rhombohedral manganese gallium carbide (Mn3GaC) (R-3m) / PBEsol+DMFT / long-time d-shell moment in the paramagnet (maximum over sites) 2.398 μB / largest instantaneous d-shell moment m_inst 2.919 μB
monoclinic Ni2NbTe2Se (P2_1/m), ultrathin sheet, 1-layer / PBEsol+DMFT / long-time d-shell moment in the paramagnet (maximum over sites) 0.127 μB / largest instantaneous d-shell moment m_inst 1.737 μB / effective mass enhancement 1.328
orthorhombic hafnium tantalum niobium oxide (Hf2TaNbO8) (Cmm2), neutral missing hafnium atom (site 2 of 2), 24-atom cell, chemical potentials of the pure elements / r2SCAN (remark: doubtful) / E_form 2.36 eV
TaVO5 (P4/n), W substituting for Ta, 1 in 4 / r2SCAN / M_tot per cell 0.996 μB / largest local magnetic moment (spin contribution) 0.152 μB
trigonal hafnium tantalum carbide (HfTaC2) (P3m1) / HSE06 / DOS within ~0.4 eV of EF 0.182 states/eV per atom
tetragonal cesium palladium hydride (Cs2PdH4) (P4_2/mnm), (100)-oriented surface, d_slab = 6.1 Å / HSE06 / electron affinity χ 0.78 eV
Mg2AgAlSe4 (I-42m) / HSE06 / cell length a 5.994 angstrom / c lattice constant 11.36 angstrom / theoretical density 4.064 g/cm3 / average distance from each atom to its closest neighbor 2.473 angstrom / minimum nearest-neighbour distance 2.392 angstrom
Hf4P3O (Cmmm) / GAM / DOS within ~0.4 eV of EF 0.504 states/eV per atom
rhombohedral zirconium tantalum telluride (Zr3TaTe8) (R-3m), neutral missing tellurium atom (next to 3 Zr), 24-atom cell, chemical potentials of the pure elements / r2SCAN+D3(BJ) / E_form 3.34 eV
orthorhombic LaMgNO (Pca2_1), neutral magnesium on the lanthanum site, simulation box of 32 atoms / r2SCAN+D4 (remark: doubtful: the moment doesn't fit the electron count, so bands are partly filled on this k-mesh) / M_tot per cell 0.778 μB / largest local magnetic moment (spin contribution) 0.194 μB
trigonal tantalum chromium carbide (Ta4Cr2C3) (P3m1), neutral missing chromium atom (site 1 of 2), simulation box of 36 atoms / GAM / DOS within ~0.4 eV of EF 0.470 states/eV per atom
ZrTa3W8 (P3m1) / PET-OMat-S (machine-learned potential) / shear sound speed (polycrystalline) 2.026 km s⁻¹ / θD from the mean sound velocity 260.1 K
Ga2GeO5 (Pnnm), Be substituting for Ga (6-fold site), 1 in 8 / r2SCAN / computed width of the largest electronic gap close to EF 2.130 eV / computed highest occupied to lowest unoccupied eigenvalue gap 1.261 eV
inverse Heusler CoFe2Ge / r2SCAN+rVV10 / DOS within ~0.4 eV of EF 0.608 states/eV per atom / spin polarisation of the electronic states near the Fermi level -30.86 % / largest local magnetic moment (spin contribution) 2.845 μB
trigonal Ti2V5W5 intermetallic (P3m1) / r2SCAN / DOS within ~0.4 eV of EF 1.149 states/eV per atom
tetragonal MgLa9Sn2 intermetallic (P4/mmm), neutral magnesium on the lanthanum site (site 2 of 4), 24-atom cell, chemical potentials of the pure elements / HSE06 (remark: doubtful: it includes the strain energy of another functional's geometry) / E_form 0.40 eV
tetragonal HfGeO4 (hafnium germanate) (P-42_1m), (100)-oriented surface, d_slab = 9.2 Å / r2SCAN / electron affinity χ 3.93 eV
orthorhombic Cr2Se2ClI (Pmm2), ultrathin sheet, 2-layer-thick film / revTPSS / magnetization M 1.00 μB per atom
trigonal lithium barium tantalum oxide (LiBa3Ta2O9) (P-3m1) / PBEsol / DOS within ~0.4 eV of EF 0.642 states/eV per atom
hexagonal yttrium palladium silicide (YPd2Si) (P6_3/mmc), (10-10)-oriented surface, d_slab = 3.7 Å / HISS / computed band gap Eg 0.00 eV
trigonal PtAuGa2 intermetallic (P-3m1), palladium replacing gold, 1 of 9 replaced / PBEsol / substitution energy -0.66 eV
tetragonal strontium iron boride (SrFeB) (P4/nmm) / PET-OMat-S (machine-learned potential) / volume 20.5 A^3/atom
cubic AgAl intermetallic (Fd-3m), (001)-oriented surface, d_slab = 8.0 Å / HISS / electron work function 4.29 eV
KAuO2 (Cmcm), (100) surface, 10.8 Å film / WC (remark: doubtful: it includes the strain energy of another functional's geometry) / surface energy per unit area 0.25 J/m2
In2Ga2Al3Sb7 (Imm2), Cd substituting for Al (site 1 of 2), 1 in 6 / PBEsol / substitution energy 0.59 eV
Mg2ZnS2Se (Cmc21), (100) surface, 6.0 Å film / r2SCAN+D4 / ionization potential (IP) 5.93 eV
monoclinic Fe6PtNi2 intermetallic (C2/m), (001)-oriented surface, d_slab = 10.5 Å / PBEsol / average distance from each atom to its closest neighbor 2.466 angstrom / slab thickness between the outermost nuclei 8.795 angstrom / minimum nearest-neighbour distance 2.442 angstrom
triclinic zinc hafnium tin oxide (Zn4HfSn3O12) (P-1) / PBEsol / ΔHf -1.87 eV atom⁻¹
orthorhombic MnLi2Br2Cl2 (Pmm2) / r2SCAN / cell length a 3.765 angstrom / cell length b 10.75 angstrom / c lattice constant 7.548 angstrom / theoretical density 3.256 g/cm3 / average distance from each atom to its closest neighbor 2.594 angstrom / Li–neighbour distance averaged over the 6 closest atoms 2.676 angstrom
hexagonal Nb3Ti3Ge2Si(10-10) (P-62m), d_slab = 11.8 Å / MS-B86bl / DOS within ~0.2 eV of EF 0.706 states/eV per atom
tetragonal Bi4Ca4RbKCs2 (I4mm) / PBEsol (remark: doubtful) / static relative permittivity 12.8
GaAl4N5 (I-4), (100) surface, 13.9 Å film / TASK / electron affinity χ 3.81 eV